Calculated properties

1. melt-quenched amorphous InGaZnO4 (quench rate 270 K/ps), O atom (bonded to 1 In, 1 Ga and 1 Zn; 2.68 Å from the defect) at an O vacancy holding two H (charge 0; as two H on metals; the missing O was bonded to 2 Ga and 1 Zn; nearest metals Zn at 1.8 Å, Ga at 2.0 Å, Ga at 2.2 Å, In at 3.6 Å and Zn at 3.7 Å): r2SCAN (remark: such values missed their lab check; a learned potential made the glass; includes a lasting rearrangement of the glass) ¹⁷O quadrupolar coupling constant C_Q 4.80 MHz, EFG asymmetry parameter η 0.83